Computed values

Calculations on the titanium iron ruthenium silicide TiFeRuSi (F-43m) with r2SCAN yield a formation energy of -0.71 eV per atom. With r2SCAN, we obtain for Dy$_5$Pd$_2$Tl intermetallic (I4/mcm) a formation energy of -0.64 eV per atom. With r2SCAN, we obtain for the rubidium lithium yttrium oxide RbLiY$_2$O$_4$ (P2/m) a formation energy of -3.01 eV per atom. With r2SCAN+rVV10, we obtain for the sodium lutetium iodide Na$_3$LuI$_6$ (C2) a formation energy of -1.49 eV per atom. Calculations on the nickel silicide Ni$_2$Si (P-62m) with r2SCAN yield a formation energy of -0.52 eV per atom. As measured, Ni2Si (anti-PbCl2 type, low-temperature form, Pnma) has a formation enthalpy of -132 kJ/mol (298 K). With r2SCAN+rVV10, we obtain for hexagonal antiperovskite Ba$_3$BiN a formation energy of -1.09 eV per atom. With PBE, we obtain for CeRh$_3$ intermetallic (Pm-3m) a formation energy of -0.61 eV per atom. Calculations on YBi2O4Cl (P4/mmm) with r2SCAN+D4 yield a formation energy of -2.29 eV per atom.